Calculated properties

When Ni4In2RhSbO12 (space group R3) is calculated with DFT-r2SCAN, the average volume per atom is 10.8 Å³ per atom.